Task: estimate the r2SCAN+rVV10 result for manganese tantalum sulfide (MnTa<sub>2</sub>S<sub>6</sub>) (P-1).
Answer: formation energy per atom -1.05 eV atom⁻¹

Task: estimate the DFT (r2SCAN) result for AcSbO2Se (Cmcm).
Answer: formation energy per atom -2.27 eV atom⁻¹

Q: What does DFT (r2SCAN) give for nickel scandium protactinium sulfide (NiScPa<sub>2</sub>S<sub>5</sub>) (Cmc2<sub>1</sub>)?
A: The formation energy per atom is -1.77 eV atom⁻¹.

Task: estimate the DFT (r2SCAN) result for Ca2MnIr2 (Immm).
Answer: formation energy per atom -0.45 eV atom⁻¹

Q: What does r2SCAN+rVV10 give for IrH<sub>2</sub>Cl<sub>6</sub> (C2/c)?
A: The formation energy per atom is -0.63 eV atom⁻¹.

Q: What does DFT (r2SCAN) give for intermetallic AgIn<sub>3</sub>Ga (Cmce)?
A: The formation energy per atom is 0.04 eV atom⁻¹.

Q: What does DFT (r2SCAN) give for lithium copper plutonium oxide (LiCuPu<sub>2</sub>O<sub>8</sub>) (Cmmm)?
A: The formation energy per atom is -2.15 eV atom⁻¹.

Task: estimate the r2SCAN+U result for magnesium iron oxide (MgFeO<sub>3</sub>) (Pnma).
Answer: formation energy per atom -1.96 eV atom⁻¹

Q: What does r2SCAN+rVV10 give for LuSeBr (Pmmn)?
A: The formation energy per atom is -2.08 eV atom⁻¹.

Task: estimate the DFT (r2SCAN) result for calcium palladium silicide (CaPd<sub>3</sub>Si<sub>2</sub>) (C2/m).
Answer: formation energy per atom -0.79 eV atom⁻¹

Task: estimate the DFT (r2SCAN) result for zirconium tin oxide (Zr<sub>5</sub>Sn<sub>3</sub>O) (P6<sub>3</sub>/mcm).
Answer: formation energy per atom -1.14 eV atom⁻¹

Q: What does DFT (r2SCAN) give for intermetallic FeAuAl<sub>2</sub> (P4/mmm)?
A: The formation energy per atom is -0.28 eV atom⁻¹.